Simulation summary

## Hf₄AuCu (space group C2/m, #12)
PET-OMAD-S (machine-learned potential) results
G_Hill: 46.78 GPa
VRH Young's modulus: 124.8 GPa

## antifluorite potassium selenide (space group Fm3̄m, #225)
SevenNet-l3i5+D3(BJ) (machine-learned potential) results
G_Hill: 7.16 GPa
VRH Young's modulus: 19.01 GPa
C11: 29.57 GPa
C12: 12.72 GPa
C44: 6.42 GPa

## HfTiCl8 (space group P2)
r²SCAN+rVV10 results
G_Hill: 8.61 GPa
VRH Young's modulus: 21.55 GPa
largest normal-mode wavenumber at the simulation cell's Brillouin-zone center: 449.6 cm⁻¹

## CdZn₅S₄Te₂ (space group Cm, #8)
MACE-MPA-0+D3(BJ) (machine-learned potential) results
G_Hill: 23.00 GPa
VRH Young's modulus: 61.51 GPa

## Si₃As₃N (space group P6₃/m, #176)
PET-MAD-S 1.6 (machine-learned potential) results
G_Hill: 38.23 GPa
VRH Young's modulus: 98.54 GPa
C11: 126.5 GPa
C12: 52.12 GPa
C13: 54.45 GPa
C33: 124.7 GPa

## Al₃GaP₄ (space group Pm, #6)
GFN1-xTB (tight binding) results
G_Hill: 36.48 GPa
VRH Young's modulus: 91.76 GPa
isotropic Poisson ratio (VRH): 0.258
Vickers hardness (empirical model): 5.509 GPa
isotropic aggregate V_P: 6.518 km/s
polycrystalline shear wave velocity: 3.725 km/s

## InBNP (space group R3m, #160)
PET-OMat-S (machine-learned potential) results
G_Hill: 66.29 GPa
VRH Young's modulus: 168.4 GPa
C11: 223.0 GPa
C12: 59.89 GPa
C13: 61.21 GPa
C33: 296.1 GPa

## Si₃GeSn₂ (space group Imm2, #44)
PET-MAD-S 1.6 (machine-learned potential) results
G_Hill: 36.27 GPa
VRH Young's modulus: 91.58 GPa
isotropic Poisson ratio (VRH): 0.262
Vickers hardness (empirical model): 5.477 GPa
isotropic aggregate V_P: 5.095 km/s
polycrystalline shear wave velocity: 2.892 km/s